1. Ir(CH2CHCH2)(CO)3* fragmentation step giving Ir(CH2CHCH2)(CO)2* + CO* on an Ir(100) slab: harmonic transition-state theory on optB88-vdW//rev-vdW-DF2 (remark: the same calculation in rev-vdW-DF2 missed its lab check on barriers; it probably has a faster way to split) log10 of the forward rate constant in s⁻¹ (200 °C) 12.4, log10 of the forward rate constant in s⁻¹ (300 °C) 12.5, log10 of the forward rate constant in s⁻¹ (400 °C) 12.6, log10 of the backward rate constant in s⁻¹ (300 °C, per site at unit coverages) 7.3, log10 of the reaction probability per collision from the gas (300 °C) 0.0
2. reaction MoH2(EtCp)2* → MoH(EtCp)2* + H* on Mo(110) precovered with 9.1 O per nm², slab area 1.75 × 10⁻¹⁴ cm² per cell: harmonic transition-state theory on r2SCAN+rVV10//rev-vdW-DF2 (remark: the same calculation in rev-vdW-DF2 missed its lab check on clean surfaces' barriers; may be too fast, as any rise to the separated fragments isn't counted) log10 of the reaction probability per collision from the gas (300 °C, if the layer doesn't block it) 0.0
3. (110) face of germanium capped with hydrogen atoms, reaction Si2H6(g) + H* → Si2H5* + H2(g) (exchange with a surface group; the molecule's Si atom gives one of its own H atoms to the leaving group, and takes the surface's) at a surface Ge atom, slab model with a 1.36 nm² lateral cell: transition-state theory on HSE06-D3(BJ)//r2SCAN+rVV10 (remark: not checked against measurements) log10 of the rate of crossing the barrier in s⁻¹ (from the gas at 1 Torr, per free site, 300 °C) -12.0, log10 of the rate of crossing the barrier in s⁻¹ (from the gas at 1 Torr, per free site, 400 °C) -9.6, log10 of the rate of crossing the barrier in s⁻¹ (from the gas at 1 Torr, per free site, 500 °C) -7.8, log10 of the rate constant of crossing the barrier in s⁻¹ (from the adsorbed state, 300 °C) -4.8, log10 of the rate constant of crossing the barrier in s⁻¹ (from the adsorbed state, 400 °C) -2.1, log10 of the rate constant of crossing the barrier in s⁻¹ (from the adsorbed state, 500 °C) -0.1
4. GeS2 with an amorphous structure, one CO2 molecule, at the bottleneck of one simulation cell, centered 2.67 Å from the nearest atom of the unperturbed glass, shortest guest–host contact C···S 2.88 Å: PBE0-D3(BJ) on r2SCAN+rVV10 geometries (remark: not checked against measurements; a learned potential made the glass) barrier to permeation (highest point of the easiest path through the glass, relative to the free gas) 0.23 eV, barrier to diffusion (highest point of the easiest path through the glass, relative to the lowest site) 0.51 eV
5. reaction Ru(C6H6)(chd)* + O* → Ru(chd)* + cyclo[CH(O)CHCHCHCHCH]* on Ru(10-11), chd: 1,3-cyclohexadiene: harmonic transition-state theory on RPBE//rev-vdW-DF2 (remark: an adsorbate's ring lies on the surface, and has nearly left its metal; only an estimate, as no saddle converged) log10 of the backward rate constant in s⁻¹ (300 °C, per site at unit coverages) -4.3
6. indium gallium oxide (amorphous, 1 In per 2 Ga), In atom (neighbours O at 2.09, 2.10, 2.13, 2.30 and 2.38 Å; H at 1.81 Å; nearest metal Ga at 3.00 Å; 1.81 Å from the defect) at interstitial H (charge -1; as H on metal; nearest metals In at 1.8 Å, Ga at 1.9 Å, Ga at 2.6 Å, In at 2.7 Å and Ga at 3.2 Å): LAK ΔSCF on r2SCAN geometries (remark: not checked against measurements; a learned potential made the glass; usually not the lowest form at this charge; without the cell's charged background, about 0.2 eV higher per unit of positive charge) core-level In 3d binding-energy shift (relative to its element's mean in the defect-free film) -0.23 eV
7. bare Cu(110), ordered monolayer of the amine C10H6F17N (R-NH2 → RNH2*, R = 1H,1H,2H,2H-perfluorodecyl), 3.19 molecules per nm², 2 per cell: r2SCAN+rVV10 on rev-vdW-DF2 geometries (remark: not checked against measurements; a thicker slab binds a little more weakly) reaction energy per molecule (from the uncoated surface and the gas, negative if favourable) -1.90 eV
8. C [Fd-3m], Si on C's site next to interstitial H, net spin 0 μB at charge +1 and 1 μB at charge 0, in a metastable form at charge +1: HISS (remark: the pair isn't bound at some charges) mass-weighted displacement ΔQ between the charge states (+1/0) 2.54 amu^½ Å, largest displacement of an atom between the charge states (+1/0) 1.17 Å